Task: estimate the PBEsol result for SrZnNF (space group P4/nmm).
Answer: lowest zone-center optical phonon frequency (negative if imaginary) 45.98 cm-1, mean clamped-ion dielectric constant 5.542 and polarization-averaged long-wavelength refractive index 2.354

Q: What does PBE give for Ga₃Al₃N₅As (space group Cm, No. 8) (+1% equibiaxial strain in (010))?
A: The near-Fermi-level density of states (DOS, window half-width ≈ 0.4 eV) is 0.054 states/eV per atom, the strain energy Es is 1.717 meV/atom and the mean biaxial stress (tension positive) is 2.146 GPa.